First-principles data

O-vacancy defect near the HfO2(100) (orthorhombic)/SiO2 (amorphous) interface, interface 1, depth 4.4 Å into a-SiO2, 2 silicon neighbors / HSE (remark: one site in one model; a metastable level; not converged with the cell's size; this method missed its lab check; includes rebonding) / vertical level above valence band of orthorhombic HfO2 (charge +1 to +2) 1.40 eV / relaxation energy after the vertical transition (charge +1 to +2) 2.86 eV / mass-weighted displacement ΔQ between the charge states (+2/+1) 10.8 amu^½ Å
an O vacancy near the interface of orthorhombic HfO2(100) on amorphous Al2O3, 2.1 Å into the orthorhombic HfO2 from interface 2, at a site bonded to 3 Hf / HSE (remark: one site in one model; this method missed its lab check; includes rebonding) / vertical level above valence band of orthorhombic HfO2 (charge +2 to +1) 5.08 eV / relaxation energy after the vertical transition (charge +2 to +1) 1.44 eV / vertical level above valence band of orthorhombic HfO2 (charge +1 to +2) 2.06 eV / relaxation energy after the vertical transition (charge +1 to +2) 1.58 eV / mass-weighted displacement ΔQ between the charge states (+2/+1) 7.4 amu^½ Å